Simulation summary

Q: What does r²SCAN+U give for monoclinic FeTiO3F (Cc, monoclinic)?
A: The largest site-resolved magnetic moment is 3.91 Bohr magnetons, the saturation magnetization is 0.00 T and the energy by which FM order is favored over the best competing order is -81 meV per magnetic atom.

Task: estimate the r²SCAN result for rhombohedral FeAlGe2 (R-3m, rhombohedral) (remark: the magnetic order is undecided).
Answer: largest site-resolved magnetic moment 2.50 Bohr magnetons, saturation magnetization 0.36 T, absolute DOS spin polarization at EF 38 % and energy by which FM order is favored over the best competing order 0.0 meV per magnetic atom

Q: What does r²SCAN give for cubic SrTcO3?
A: The heat of formation is -2.42 eV per atom.

Task: estimate the r²SCAN result for the (20-21) surface of NiAs-type NiTe (P63/mmc).
Answer: work function 4.74 eV

Q: What does PET-MAD, harmonic, on a structure that the potential relaxed and DFT didn't give for triclinic BiAlSe2F4 (P1, triclinic)?
A: The minimum optical mode frequency at Γ from a machine-learning force field (MLFF, imaginary modes negative) is 10 cm^-1, the highest zone-centre mode wavenumber from an ML force field neglecting LO/TO splitting is 712 cm^-1, the lowest vibrational wavenumber among modes that double the unit cell (machine-learned force field, negative when imaginary) is 4 cm^-1, the imaginary soft-mode frequency from an ML potential (most negative value, 0 if none) is 0 cm^-1, the highest phonon frequency from a machine-learned interatomic potential is 753 cm^-1 and the average phonon frequency from a machine-learning interatomic potential is 258 cm^-1.

Q: What does r²SCAN give for orthorhombic Ba2Sc2Se5 (Pnna, orthorhombic)?
A: The mean atomic volume is 28.9 Å3/atom.

Q: What does r²SCAN+U give for a (0001) slab of double perovskite Bi2FeCrO6?
A: The surface energy σ is 0.97 J m-2.

Q: What does r²SCAN+U give for orthorhombic NaNiOsO4 (Pmc21, orthorhombic)?
A: The mean atomic volume is 10.6 Å3/atom.

Q: What does r²SCAN give for a (101) slab of orthorhombic TiCrGe (Pnma, orthorhombic)?
A: The work function is 4.06 eV.

Q: What does r²SCAN give for triclinic Co2Zr2TaN5 (P1, triclinic) (remark: the magnetic order is undecided)?
A: The magnetic moment is 0.18 μB/atom.

Task: estimate the r²SCAN result for CaC2-type BaO2.
Answer: rigidity modulus 40 GPa and Young's modulus 102 GPa

Task: estimate the r²SCAN result for orthorhombic Ba2Mn2P3H (Cmcm, orthorhombic).
Answer: largest site-resolved magnetic moment 3.96 Bohr magnetons, saturation magnetization 0.00 T and energy by which FM order is favored over the best competing order -296 meV per magnetic atom

Task: estimate the r²SCAN+rVV10 result for alpha-AgVO3.
Answer: heat of formation -1.86 eV per atom

Task: estimate the r²SCAN+U result for Fe2GeO5 (I41/amd).
Answer: mean atomic volume 12.1 Å3/atom

Task: estimate the r²SCAN result for tetragonal Co5Al4 (I4/mmm, tetragonal).
Answer: mean atomic volume 11.4 Å3/atom

Q: What does r²SCAN+rVV10 give for a (01-12) slab of rhombohedral BaIn2Sn2Sb2 (R-3m, rhombohedral)?
A: The surface energy σ is 0.62 J m-2.